Simulation summary

[r2SCAN] Sn8Co (P-62m, hexagonal), (10-10) facet, 13.9 Å film: vacuum work function = 4.35 eV
[PBEsol] InZnBa (C2/m, monoclinic), (0 1 0) facet, 10.0 Å film: vacuum work function = 3.09 eV
[BEEF-vdW] AgRh2Sc3 (P4/mmm, tetragonal), (1 1 0) facet, 9.0 Å film: vacuum work function = 3.93 eV
[r2SCAN] AuScBa (P4/nmm, tetragonal), (1 0 0) facet, 12.0 Å film: vacuum work function = 2.52 eV
[HSE06] Ni2La3N3P2 (I4/mmm, tetragonal), (1 0 0) facet, 3.8 Å film: vacuum work function = 2.45 eV
[optB88-vdW] CoSnGe (F-43m, cubic), (1 1 0) facet, 10.4 Å film: vacuum work function = 4.48 eV
[r2SCAN+D3(BJ)] Au2Sc2Mg (P4/mbm, tetragonal), (1 0 0) facet, 19.1 Å film: vacuum work function = 3.58 eV
[PBEsol] BiAlNi2Ti2 (I-42d, tetragonal), (1 1 0) facet, 10.3 Å film: vacuum work function = 4.08 eV
[LDA] Ta2NbWC2 (P3m1), (11-20) surface, 6.2 Å film: vacuum work function = 4.00 eV
[HSE06] Pt5Ir4 (I4/mmm, tetragonal), (1 0 0) facet, 8.2 Å film: vacuum work function = 5.27 eV
[rev-vdW-DF2] Hf3S3Se2Te (Cm, monoclinic), 2D slab, 2 layers (remark: doubtful): vacuum work function = 5.18 eV
[HSE06] ZnAuZr2 (P4/mmm, tetragonal), (1 1 0) facet, 8.7 Å film: vacuum work function = 3.84 eV